Computed values

With LAK on r2SCAN geometries, we obtain for a Ga atom (with a share of the trapped electrons; neighbours O at 1.88, 1.99, 2.09 and 2.11 Å; nearest metal Zn at 2.41 Å; 4.67 Å from the defect) at interstitial H (charge -1; as a hydroxyl; nearest metals Zn at 2.5 Å, Zn at 2.6 Å, In at 2.6 Å, In at 2.8 Å and Ga at 2.9 Å) in am-InGaZnO4 (remark: such values missed their lab check; a learned potential made the glass; metals trap two of the electrons, and in HSE06 such forms are almost never as stable as charge +1; includes a lasting rearrangement of the glass) a C_Q (e²qQ/h) of ⁷¹Ga of -25.3 MHz and an electric-field-gradient (EFG) asymmetry η of 0.21. With LAK on r2SCAN geometries, we obtain for a Ga atom (bonded to 4 O; 3.27 Å from the defect) at interstitial H (charge +1; as a hydroxyl; nearest metals Zn at 2.4 Å, Zn at 2.5 Å, In at 2.6 Å, Zn at 2.7 Å and Zn at 3.0 Å) in a-In–Ga–Zn–O with cation ratio In:Ga:Zn = 1:3:2 (remark: such values missed their lab check; a learned potential made the glass) a C_Q (e²qQ/h) of ⁷¹Ga of -9.5 MHz. With HSE06 on r2SCAN geometries, we obtain for a Ga atom (bonded to 5 O; 3.32 Å from the defect) at interstitial H (charge -1; as H on metal; nearest metals Ga at 1.5 Å, Ga at 3.0 Å, Ga at 3.1 Å, Ga at 3.1 Å and Ga at 3.2 Å) in amorphous Ga2O3 (remark: such values missed their lab check; a learned potential made the glass; usually not the lowest form at this charge) a C_Q (e²qQ/h) of ⁷¹Ga of 14.8 MHz.